SrSc2HfO6 (R-3, no. 148); DFT-r2SCAN; B0: 143 GPa
C3H5I5NNb (Pna21); HSE06+D3(BJ) (remark: doubtful); CBM effective mass: 3.51 m₀
W2CoPtSi2 (R-3m, no. 166); r2SCAN+rVV10; electronic DOS in a window of about ±0.2 eV centered on the Fermi energy: 0.742 states/eV per atom
SrZrSbAsO8 (Cm, no. 8); DFT-HSE06; heat of formation: -2.17 eV atom⁻¹
Ag2Cu4Al (R3m); PET-OMat-S (machine-learned potential) (remark: without LO-TO splitting); highest optical phonon frequency at Γ: 291 1/cm
Ca2MgAg4Ga3 (P-4m2, no. 115); DFT-r2SCAN; calculated density: 5.861 g/cm3; mean nearest-neighbour distance: 2.732 angstrom; a-axis length: 4.352 angstrom; unit-cell parameter c: 11.15 angstrom; avg. 1NN shell distance (Ag site): 2.643 angstrom
AgCuCl6 (R-3, no. 148); DFT (LDA) (remark: doubtful: it relaxed to a cell whose proportions differ from the given one's by over 8%); electronic DOS in a window of about ±0.2 eV centered on the Fermi energy: 1.291 states/eV per atom
ordered Mg0.5Zn0.5InSn (Ibam, no. 72); DFT-PBEsol; average volume per atom: 24.1 Å^3/atom
Li6TaBiO8 (Fmm2), -2% uniaxial strain along [010]; DFT-r2SCAN; calculated minimum direct energy gap: 2.649 eV
ZrFe4Al8 (I4/mmm, no. 139), under an applied pressure of 5 GPa; DFT-r2SCAN; electronic DOS in a window of about ±0.4 eV centered on the Fermi energy: 0.427 states/eV per atom; near-EF spin polarization: -23.92 %; G_VRH: 106.2 GPa; Hill Young's modulus EH: 258.7 GPa; elastic modulus C11: 338.4 GPa; elastic modulus C12: 56.28 GPa
YGe2TaO8 (I-4m2, no. 119), +1.5% [001] uniaxial strain; DFT (LDA); calculated bandgap energy: 3.41 eV
C8H18As2O4 (C2/m); DFT (LDA) (remark: doubtful); harmonic average of the effective mass of holes over crystal directions: 3.656 m₀
VMoB2 (Amm2); DFT-PBEsol; electronic DOS in a window of about ±0.2 eV centered on the Fermi energy: 0.449 states/eV per atom; average Fermi velocity: 4.599 10⁵ m/s
Sc3Co2Ga (P4/mmm, no. 123), spin polarization neglected; DFT-r2SCAN (remark: doubtful: it includes the strain energy of another functional's geometry); E − E(FM start): 212.1 meV per Co atom
K4NiPdSe4 (C2/m, no. 12), cell parameters taken from K4NiPdTe4; r2SCAN50; calculated bandgap energy: 3.42 eV
MgLa4Ag2Zn (R-3m), -0.5% uniaxial strain along [0001]; DFT-r2SCAN; electronic DOS in a window of about ±0.2 eV centered on the Fermi energy: 1.028 states/eV per atom; strain energy per atom: 0.170 meV atom⁻¹; tension-positive uniaxial stress: -0.331 GPa
ordered Ta0.5Nb0.5N (Imm2, no. 44), under biaxial strain of +2.4% in the (001) plane, other dimensions fixed; DFT-PBEsol; electronic DOS in a window of about ±0.2 eV centered on the Fermi energy: 0.058 states/eV per atom; strain energy per atom: 31.45 meV atom⁻¹; average in-plane stress (tensile positive): 19.03 GPa
ordered Ba0.5Sr0.5Ca2PAs (I4mm, no. 107); PET-OMAD-S+D3(BJ) (machine-learned potential); average volume per atom: 32.8 Å^3/atom
L12 PuAl3; MACE-MPA-0 (machine-learned potential) (remark: not the ground state); average volume per atom: 19.5 Å^3/atom
Ag2FeCuBi2O8 (P-4, no. 81); DFT-PBEsol (remark: doubtful); unit-cell parameter c: 6.526 angstrom
LaPO4 (lanthanum phosphate) (I41/a, no. 88); DFT-PBEsol; heat of formation: -3.07 eV atom⁻¹; vs experiment: LaPO4 (monoclinic, P21/c): formation enthalpy -1912.5 kJ/mol (298 K)
Mn2C (Pnnm, no. 58), uudd state; DFT-r2SCAN (remark: doubtful); average volume per atom: 10.8 Å^3/atom
RhPd (I41/amd), +1% uniaxial strain along [001]; LAK; calculated bandgap energy: 0.00 eV
LiAlSiS4 (I-4, no. 82); DFT-PBEsol; average volume per atom: 21.0 Å^3/atom
MoAu2 (Cmcm, no. 63); PET-OMat-S (machine-learned potential); average volume per atom: 16.9 Å^3/atom
CaCu6As2 (P4/mmm, no. 123), applied [110]–[001] shear of +2.25%; DFT-r2SCAN (remark: doubtful: the k-mesh, or the interpolation on it, may be too coarse); strain energy per atom: 0.100 meV atom⁻¹; τ_shear: 0.247 GPa
RuGa2 (Fddd, no. 70), ε_biax = -0.5% in the (001) plane; MS1; strain energy per atom: 0.917 meV atom⁻¹; average in-plane stress (tensile positive): -1.886 GPa
CeIr3B (Pm-3m, no. 221); DFT-r2SCAN; magnetization M: 0.04 μB/atom
C4O2Se4 (P21/c, no. 14), under an applied pressure of 3 GPa; DD-RSH-CAM+SOC; calculated bandgap energy: 3.88 eV
BaZnO2 (P3121), -2.4% biaxial strain in the (10-10) plane, other dimensions held; DFT-r2SCAN; strain energy per atom: 13.90 meV atom⁻¹; average in-plane stress (tensile positive): -5.431 GPa
Ni3N (P6322), +3% biaxial strain in the (10-10) plane; SevenNet-l3i5 (machine-learned potential); strain energy per atom: 8.140 meV atom⁻¹; average in-plane stress (tensile positive): 4.721 GPa
GaBr2 (gallium dibromide) (Cm, no. 8); r2SCAN+rVV10; average volume per atom: 32.4 Å^3/atom